Calculated properties

formula	system	theory	remark	result
interstitial hydrogen near the interface between amorphous Al2O3 and the underlying amorphous In3GaZn2O8	3.2 Å from interface 1 in a-Al2O3, bonded to 1 O for q = +1 and to 2 Al + 1 Zn for q = -1	TASK	one site in one model; a metastable level in HSE06; its depth differs with its charge; the same calculation in HSE06 missed its lab check	thermodynamic transition level ε(0/-1) relative to the valence band maximum of amorphous In3GaZn2O8 1.29 eV
V_O with 2 added F near the a-HfO2/a-In3GaZn2O8 interface	d_int = 0.0 Å (in a-HfO2, from interface #2)	DFT-r2SCAN	one site in one model; one charge is only metastable; the glass itself may hold the carrier; the same calculation in HSE06 missed its lab check	thermodynamic transition level ε(+2/0) relative to the valence band maximum of amorphous In3GaZn2O8 -0.22 eV